[r2SCAN meta-GGA] MnAu14Sn in P4/mmm: D_calc = 17.12 g/cc, mean nearest-neighbour (NN) spacing = 2.887 Å, mean bond length between the Au site and its 12 nearest neighbours = 2.931 Å
[DFT-LDA] U2TlSe6 in Immm (remark: doubtful: the k-mesh, or the interpolation on it, may be too coarse): net magnetic moment μ = 0.39 μB/atom